Simulation summary

r2SCAN+rVV10 predicts that PtSi2As2 (Cc) has an energy of formation of -0.4 eV/atom.
In experiments on FeOCl (Pmmn), the density is 3.606 g/cm³ (single crystal, X-ray density). r2SCAN+U+rVV10 gives FeOCl (Pmmn) a density of 3.62 g/cm³.
HSEsol predicts that MgAl2Se4 (P3m1) has a computed least direct gap of 0.90 eV, a density of 4.13 g/cm³ and an energy above competing phases of 40 meV/atom.
GGA-PBE gives hexagonal O2TlY (P63/mmc, No. 194) a net moment of 0.0 μB/atom.
r²SCAN gives trigonal Fe3O11S2Tl2 (P321, No. 150) an energy above competing phases of 54 meV/atom and a states at Fermi level of 0.10 per eV per atom.
r²SCAN gives rhombohedral Ca2CuNi3 (R-3m, No. 166) (element: H) a mean binding energy of H in the voids of 0.51 eV per atom, a swelling on filling with H of 13.4 %, a H atoms taken up per formula unit of 3, an energy above rivals once filled with H of 122 meV per atom and a volume that each H atom adds of 4.1 Å³.
r2SCAN+rVV10 predicts that rhombohedral Ba2OS (R-3m, No. 166) has a net moment of 0.0 μB/atom.
r²SCAN gives Sc6NiRuGa (Immm) a net moment of 0.0 μB/atom.
Experiment gives MnO2 (phase not stated) a formation enthalpy of -520.1 kJ/mol, or -1.797 eV/atom (298 K). r2SCAN+rVV10 predicts that orthorhombic manganese dioxide (Pmmn, No. 59) has an energy of formation of -1.9 eV/atom.
r2SCAN+U+V (U and V by linear response) predicts that tetragonal potassium chromium trifluoride (I4/mcm, No. 140) (element: Cr) has a largest moment of an atom by r2SCAN+U+V of 3.14 μB.
r2SCAN+U predicts that tetragonal Cs7F11Mn2 (I4/mmm, No. 139) has an energy of formation of -3.0 eV/atom.
r2SCAN+rVV10 gives tetragonal O4Pb5S (P4/nmm, No. 129) a computed band gap of 1.4 eV.
a study of an altermagnet's splitting in HSE06 (with r2SCAN's k-mesh correction) predicts that monoclinic ClCs2Cu4F11 (C2, No. 5) (remark: from a coarse k-mesh) has a mean altermagnetic splitting in HSE06 of 0.263 eV.
GGA-PBE predicts that LiSr2MnH6 (Fm-3m) has a computed band gap of 0.9 eV.
GGA-PBE gives cubic AlRe3 (Pm-3n, No. 223) a bulk modulus of 287 GPa.
r²SCAN predicts that CoO2 (Pbcn) has a density of 6.01 g/cm³, an energy above competing phases of 15 meV/atom, a cohesive energy of 4.57 eV/atom and a states at Fermi level of 0.18 per eV per atom.
HSE06 predicts that hexagonal CuS2Ta (P63/mmc, No. 194) has a computed least direct gap of 1.49 eV.
r2SCAN+U gives PbV3O6(PO4) (Pna21) a volume of 15 Å³/atom.
Experiment gives KClO4 (Pnma) a band gap of 6.0 eV (approximate value). GGA-PBE predicts that tetragonal potassium perchlorate (I41/a, No. 88) (NM calculation) has a computed least direct gap of 5.37 eV.
r²SCAN predicts that LiBePO4 (I212121) has a density of 2.99 g/cm³, an energy above competing phases of 95 meV/atom and a cohesive energy of 5.48 eV/atom.
r2SCAN+U gives orthorhombic NiO3Pm (Imma, No. 74) (remark: 4f moments left out) a largest atomic moment of 1.40 μB, a magnetisation of 0.21 T, a size of the spin polarisation at Fermi level of 100 % and a lead of parallel spins over the best other order of 35 meV per magnetic atom.
r2SCAN linear response predicts that hexagonal BaCoN (P63/mmc, No. 194) (transition: Néel) has a Curie-Weiss temperature by linear response of -1018 K, a magnon bandwidth by linear response of 463 meV and a magnon speed by linear response of 247.6 km/s.
r²SCAN gives tetragonal Ge3IrRb (I4mm, No. 107) a density of 7.76 g/cm³, a cohesive energy of 3.98 eV/atom and a states at Fermi level of 0.53 per eV per atom.
r2SCAN+U predicts that tetragonal Ba3Fe3O7 (P4/mmm, No. 123) has a density of 5.48 g/cm³.